Computed values

Formula; Space group; System; Theory; Remark; γ_surf [J m-2]
SrAgCrTe3; P2_1/m, no. 11; (001) surface plane, thickness t = 9.4 Å; BEEF-vdW; doubtful: it includes the strain energy of another functional's geometry; 0.36
fluorite-type PtSn2; -; (110) surface plane, thickness t = 4.6 Å; MACE-MPA-0 (machine-learned potential); -; 0.57
Ru5Co; R32, no. 155; (10-10) surface plane, thickness t = 8.0 Å; HSE; doubtful: it includes the strain energy of another functional's geometry; 2.20
Pd4Au2Cu5; C2/m, no. 12; (100) surface plane, thickness t = 12.8 Å; DFT-LDA; doubtful: it includes the strain energy of another functional's geometry; 2.23
Cu2SiSeTe2; Cmc2_1, no. 36; (110) surface plane, thickness t = 12.1 Å; PET-OMat-S+D3(BJ) (machine-learned potential); -; 0.45
Cs2OsO2Cl4; I4/mmm, no. 139; (100) surface plane, thickness t = 7.2 Å; MACE-MPA-0 (machine-learned potential); -; 0.08
VCr3; Cmcm, no. 63; (001) surface plane, thickness t = 6.0 Å; r2SCAN+rVV10; -; 3.86
Cs2CaI4; I4/mmm, no. 139; (100) surface plane, thickness t = 9.1 Å; GGA-PBEsol; -; 0.12
YRe4Si2; P42/mnm; (001) surface, 6.2 Å film; r²SCAN; -; 3.00
Nb2IrAl3; P6_3/mmc, no. 194; (10-10) surface plane, thickness t = 8.9 Å; MS0; doubtful: it includes the strain energy of another functional's geometry; 1.92
LaGe; Cmcm; (100) surface, 6.8 Å film; HSE; doubtful: it includes the strain energy of another functional's geometry; 1.31
ScPd3Au3; R-3, no. 148; (0001) surface plane, thickness t = 9.3 Å; HSE; doubtful: it includes the strain energy of another functional's geometry; 1.04
Cs2ReFBr5; I4mm; (100) surface, 7.5 Å film; GGA-PBEsol; not the ground state; 0.08
MgCdHg3Te5; Imm2, no. 44; (010) surface plane, thickness t = 6.9 Å; GGA-PBEsol; -; 0.25
ZrTiSb2; P21; (001) surface, 11.0 Å film; MS-PBEl; doubtful: it includes the strain energy of another functional's geometry; 1.48
K2HfH6; P-62m; (10-10) surface, 5.4 Å film; WC; doubtful: it includes the strain energy of another functional's geometry; 0.42
Cr8Co; I4/mmm, no. 139; (100) surface plane, thickness t = 8.4 Å; GGA-PBEsol; doubtful; 3.67
Nb5V; C2/m, no. 12; (110) surface plane, thickness t = 12.2 Å; HISS+SOC; doubtful: it includes the strain energy of another functional's geometry; 2.51
aluminum orthoniobate (AlNbO4); C2/c, no. 15; (110) surface plane, thickness t = 8.6 Å; GGA-PBEsol; -; 1.52
La2AgP2O; C2/m; (110) surface, 12.1 Å film; DFT-LDA; doubtful: it includes the strain energy of another functional's geometry; 1.27
TiNb2Mn3; P4/mmm, no. 123; (110) surface plane, thickness t = 4.2 Å; GGA-PBEsol; -; 2.68
Pt5In2; Cccm; (110) surface, 11.9 Å film; HSE; doubtful: it includes the strain energy of another functional's geometry; 1.33
B4P3As; P3m1, no. 156; (11-20) surface plane, thickness t = 4.8 Å; r²SCAN; -; 1.68
Sc2ZnN; Cmcm; (001) surface, 4.4 Å film; optB88-vdW; doubtful: it includes the strain energy of another functional's geometry; 1.60
La2IrAg; R-3m, no. 166; (11-20) surface plane, thickness t = 4.2 Å; HISS; doubtful: it includes the strain energy of another functional's geometry; 0.86
AlTiSiN; P63mc; (11-20) surface, 4.2 Å film; GGA-PBEsol; doubtful: the cells may differ in a second way, such as a distortion that only some of them made, so their differences needn't come from the stated change; 1.08
SrMgGa4; P-6m2, no. 187; (11-20) surface plane, thickness t = 4.4 Å; GGA-PBEsol; -; 0.81
Ti2Pt2Pd; P4/mbm; (100) surface, 3.6 Å film; EAM (force field); -; 2.01
Ni2Se3; R-3c, no. 167; (10-11) surface plane, thickness t = 10.0 Å; r²SCAN; -; 0.61
Sc4RhAu2Ag; R-3m, no. 166; (11-20) surface plane, thickness t = 9.4 Å; HSE; doubtful: it includes the strain energy of another functional's geometry; 1.22
BaCuAs; I4_1md, no. 109; (110) surface plane, thickness t = 4.7 Å; HISS; doubtful: it includes the strain energy of another functional's geometry; 0.59
Zr2Ta3Ir; P6_3/mmc, no. 194; (10-10) surface plane, thickness t = 14.3 Å; HSE; doubtful: it includes the strain energy of another functional's geometry; 2.60